Computed values

Compound, Space group, Theory, Remark, Result
Ga₂CuRuLa, "P4/nmm, no. 129", r2SCAN, "metallic, and in good metals electrons carry most of the heat", Pugh's ratio B/G 2.82; longitudinal speed of sound 4.18 km/s; v_t 2.05 km/s; mean acoustic wave velocity 2.30 km/s; Debye temperature θ_D 258 K; minimum lattice contribution to the thermal conductivity 0.65 W m-1 K-1
CoC4N2H4Cl2, Cmmm, r2SCAN+rVV10, -, net magnetization 0.00 μB/atom
ThNa₂Br₆, "Pnnm, no. 58", r2SCAN+rVV10, -, EFG tensor eigenvalue V_zz for Na -0.12 ×10²¹ V/m²; EFG asymmetry parameter η at the Na site 0.47; unsigned quadrupole coupling constant (QCC) of Na 0.302 MHz; highest-frequency Na NQR line 0.157 MHz; EFG tensor eigenvalue V_zz for Th -5.87 ×10²¹ V/m²; EFG asymmetry parameter η at the Th site 0.61
GaPd₂Ca, "P6₃/mmc, no. 194", r2SCAN, -, imaginary part of the interband dielectric function at 3 eV 5.5; imaginary part of the interband dielectric function at 5 eV 4.2